formula, space group, system, functional, remark, result
ordered PtSe₁.₅Te₀.₅, P3m1, -, HSE06+D3(BJ), -, density of states N(E) averaged over approximately EF ± 0.2 eV 0.217 states/eV per atom
Heusler Co₂MnSb, Fm-3m, at 6 GPa, DFT-LDA, -, density of states N(E) averaged over approximately EF ± 0.2 eV 1.030 states/eV per atom; Fermi-surface average of vF 2.307 10⁵ m/s; spin polarization near EF -53.62 %; largest local spin magnetic moment μ_spin 3.224 μ_B
Ba₂CaNbO₆, C2/m, -1.5% uniaxial strain along [100], HISS, -, "density of states N(E) averaged over approximately EF ± 0.2 eV 0.609 states/eV per atom; E_strain 0.008 meV atom⁻¹; uniaxial stress (+ tensile, − compressive) -0.654 GPa"
HfCoGe₂, P4/nmm, -, HSE06 hybrid DFT, "doubtful: the k-mesh, or the interpolation on it, may be too coarse", density of states N(E) averaged over approximately EF ± 0.2 eV 0.292 states/eV per atom
TiPdPtAu, I-4m2, -, optPBE-vdW, -, "density of states N(E) averaged over approximately EF ± 0.2 eV 0.415 states/eV per atom; Fermi-surface average of vF 4.552 10⁵ m/s; directionally averaged bare plasma frequency 4.072 eV; bare in-plane plasma frequency ωp,ab 3.715 eV; bare c-axis plasma frequency ωp,c 4.704 eV; direction-averaged ρλ 15.34 10⁻¹⁶ Ω m²"
SnPb₃C₂Ge₂, Pmm2, +0.8% biaxial strain in the (001) plane, r2SCAN+SOC, -, density of states N(E) averaged over approximately EF ± 0.2 eV 0.238 states/eV per atom; E_strain 0.910 meV atom⁻¹; direction-averaged in-plane stress σip (positive for tension) 0.705 GPa
CuHf₃N₄, Pm-3m, -, r2SCAN meta-GGA, -, density of states N(E) averaged over approximately EF ± 0.2 eV 0.286 states/eV per atom
MgNiAgIn, F-43m, -, MS-B86bl, -, density of states N(E) averaged over approximately EF ± 0.2 eV 0.389 states/eV per atom; Fermi-surface average of vF 8.742 10⁵ m/s
TiW, Cmmm, -, AM05, -, density of states N(E) averaged over approximately EF ± 0.2 eV 1.398 states/eV per atom; Fermi-surface average of vF 4.063 10⁵ m/s
NbAuAl, P-6m2, -, r2SCAN+rVV10, -, "density of states N(E) averaged over approximately EF ± 0.2 eV 0.595 states/eV per atom; Fermi-surface average of vF 2.927 10⁵ m/s; directionally averaged bare plasma frequency 3.093 eV; bare in-plane plasma frequency ωp,ab 3.219 eV; bare c-axis plasma frequency ωp,c 2.826 eV; direction-averaged ρλ 16.48 10⁻¹⁶ Ω m²"
delta-Pd2Al3, P-3m1, +2% biaxial strain in the (11-20) plane, LDA (VWN), -, density of states N(E) averaged over approximately EF ± 0.2 eV 0.240 states/eV per atom
BaCuZn₃, I4mm, on the lattice of BaPtZn3, r2SCAN+SOC, -, density of states N(E) averaged over approximately EF ± 0.2 eV 0.585 states/eV per atom